| formula | system | theory | remark | E<sub>TS</sub>(covered) − E<sub>TS</sub>(clean), both relative to the gas phase [eV] |
|---|---|---|---|---|
| the reaction Rh(C2H4)2(Cp)* → Rh(C2H4)2* + (Cp)* on Rh(111) precovered with 10.2 O per nm² | 1.57 nm² cell | RPBE//rev-vdW-DF2 | the barrier may be too high, as the path starts above the reactants' lowest state; the clean surface's value is doubtful; DFT didn't follow the whole path; it binds differently on the clean surface | 1.32 |